Crystal	Space group	Case	Functional	Remark	Isotropic hyperfine parameter a for ²⁷Al [MHz]	b(²⁷Al) = (A∥ − A_iso)/2 [MHz]
wurtzite aluminum nitride	P6₃mc, hexagonal	complex formed by Sc on the Al site and Mg on the Al site, charge 0, spin 1/2, about Cs symmetry, nucleus: Al with 4 N at 1.89 to 1.90 Å, 2.86 Å from the atom with the most spin	hybrid DFT (HSE06)	the isotropic part lacks core polarization	8.12	0.42
α-alumina	R-3c, rhombohedral	Ir on the Al site, charge +3, spin 3/2, about C3 symmetry, nucleus: Al with 6 O at 1.78 to 2.15 Å, 2.79 Å from the atom with the most spin	PBEsol on HSE06 geometries	the isotropic part lacks core polarization	0.26	0.71